An O atom (bonded to 3 Ga; 3.03 Å from the defect) at an O vacancy (charge 0; the missing O was bonded to 2 In and 2 Ga; nearest metals Ga at 1.5 Å, In at 1.8 Å, In at 2.2 Å, Ga at 2.5 Å and Ga at 3.7 Å) in amorphous In-Ga oxide (In:Ga = 1:2) was studied in HSE06 on r²SCAN geometries (remark: such values missed their lab check; a learned potential made the glass), where its electric quadrupole coupling constant C_Q of the O-17 nucleus equals 4.30 MHz. An O atom (bonded to 1 In and 2 Ga at 1.81 to 2.10 Å) in amorphous oxide of In and Ga in the atomic ratio 1:5 (pristine, quenched model 6) was studied in HSE06 on r²SCAN geometries (remark: such values missed their lab check; a learned potential made the glass), where its electric quadrupole coupling constant C_Q of the O-17 nucleus equals 5.21 MHz. Within LAK on r²SCAN geometries, an O atom (bonded to 3 Ga; 3.48 Å from the defect) at an O vacancy (charge +2; the missing O was bonded to 2 Ga and 1 Zn; nearest metals Ga at 2.0 Å, Ga at 2.3 Å, Zn at 2.5 Å, Ga at 3.1 Å and Ga at 3.4 Å) in amorphous oxide of Ga and Zn in the atomic ratio 2:1 (remark: such values missed their lab check; a learned potential made the glass; includes a lasting rearrangement of the glass) is found to have an electric quadrupole coupling constant C_Q of the O-17 nucleus of 4.78 MHz. An O atom (bonded to 1 In and 2 Ga; 2.58 Å from the defect) at interstitial H (charge -1; as H on metal; nearest metals In at 1.8 Å, Zn at 1.9 Å, Ga at 2.3 Å, In at 2.6 Å and In at 3.5 Å) in a-In–Ga–Zn–O with cation ratio In:Ga:Zn = 2:3:1 was studied in LAK on r²SCAN geometries (remark: such values missed their lab check; a learned potential made the glass; usually not the lowest form at this charge; includes a lasting rearrangement of the glass), where its electric quadrupole coupling constant C_Q of the O-17 nucleus equals 5.09 MHz. Within r2SCAN, an O atom (bonded to 3 Ga at 1.83 to 1.99 Å) in amorphous oxide of Ga and Zn in the atomic ratio 5:1 (pristine, quenched model 6) (remark: such values missed their lab check; a learned potential made the glass) is found to have an electric quadrupole coupling constant C_Q of the O-17 nucleus of 5.80 MHz and a η (EFG) of 0.50.